DFT results

At the EAM (force field) level, Co2NiAg3 (P3m1) (+2% biaxial strain in the (0001) plane) shows an energy relative to the unstrained cell of 7.898 meV/atom and a mean in-plane stress, positive in tension of 4.204 GPa. According to MACE-MPA-0 (machine-learned potential), NaHgSe (C2/m) (+2% uniaxial strain along [001]) (remark: doubtful: it relaxed to a cell whose proportions differ from the given one's by over 8%) has an energy relative to the unstrained cell of 0.025 meV/atom and a uniaxial stress, positive in tension of 0.047 GPa. At the LAK level, CaSb (P63/mmc) (+3% biaxial strain in the (0001) plane) (remark: doubtful: the k-mesh, or the interpolation on it, may be too coarse) shows an energy relative to the unstrained cell of 13.64 meV/atom and a mean in-plane stress, positive in tension of 1.965 GPa. At the EAM (force field) level, Fe3PtPdNi7 (Pmmm) (+5.4% shear strain between [010] and [001]) shows an energy relative to the unstrained cell of 11.22 meV/atom and a shear stress of 5.736 GPa. According to r²SCAN, low-temperature monoclinic barium bismuth oxide (P2<sub>1</sub>/c) (+3% biaxial strain in the (001) plane) has an energy relative to the unstrained cell of 20.02 meV/atom and a mean in-plane stress, positive in tension of 6.454 GPa. At the rVV10 level, W<sub>2</sub>VSe<sub>4</sub>Te<sub>2</sub> (P3m1) (-2% biaxial strain in the (0001) plane) (remark: doubtful) shows an energy relative to the unstrained cell of 9.200 meV/atom. At the PET-MAD-S 1.6 (machine-learned potential) level, Si<sub>4</sub>GeSn<sub>3</sub> (P3m1) (+1.6% biaxial strain in the (0001) plane) shows an energy relative to the unstrained cell of 5.371 meV/atom and a mean in-plane stress, positive in tension of 2.026 GPa. According to PET-MAD-S 1.6 (machine-learned potential), Mo<sub>3</sub>Ru<sub>3</sub>Ga<sub>2</sub> (R3m) (+3% biaxial strain in the (0001) plane) has an energy relative to the unstrained cell of 30.97 meV/atom and a mean in-plane stress, positive in tension of 11.31 GPa.